Computed values

[r²SCAN] tetragonal B₉C₃N₈ [P4̄m2, #115]: shear modulus G = 401 GPa, Young's modulus = 894 GPa
[r2SCAN+U+rVV10] triclinic Mo₂Li₂O₇ [P1̄, #2]: shear modulus G = 32 GPa, Young's modulus = 79 GPa
[r²SCAN] tetragonal AuPtMg₂ [P4/mmm, #123]: shear modulus G = 35 GPa, Young's modulus = 95 GPa
[r2SCAN+rVV10] K2Pt [I4/mcm]: shear modulus G = 10 GPa, Young's modulus = 26 GPa
[r²SCAN] tetragonal Ti₅C₄N [I4/m, #87]: shear modulus G = 210 GPa, Young's modulus = 501 GPa
[r2SCAN+U] tetragonal FeCdMg₃₀O₃₂ [P4/mmm, #123]: shear modulus G = 126 GPa, Young's modulus = 303 GPa
[r2SCAN+U] triclinic Mo₁₂CrFe₇O₄₈ [P1, #1]: shear modulus G = 28 GPa, Young's modulus = 57 GPa
[r²SCAN] tetragonal TcMo₃W₂₄GeAs [P4mm, #99]: shear modulus G = 150 GPa, Young's modulus = 381 GPa
[r²SCAN] orthorhombic perovskite CaKF₃: shear modulus G = 24 GPa, Young's modulus = 63 GPa
[r²SCAN] trigonal Hf₉C₆As₄ [P3̄m1, #164]: shear modulus G = 114 GPa, Young's modulus = 284 GPa
[r²SCAN] hexagonal YB₃O₆ [P6₃/mmc, #194]: shear modulus G = 17 GPa, Young's modulus = 48 GPa
[GGA-PBEsol] hexagonal CuPt [P6̄m2, #187]: shear modulus G = 83 GPa, Young's modulus = 222 GPa
[r²SCAN] half-Heusler BeLiN: shear modulus G = 105 GPa, Young's modulus = 260 GPa
[r²SCAN] monoclinic Nb₇C₆ [C2/m, #12]: shear modulus G = 171 GPa, Young's modulus = 420 GPa
[r²SCAN] UB6O12 [R-3]: shear modulus G = 15 GPa, Young's modulus = 32 GPa
[r2SCAN+rVV10] monoclinic Y₂C₂Sb [C2/m, #12]: shear modulus G = 37 GPa, Young's modulus = 96 GPa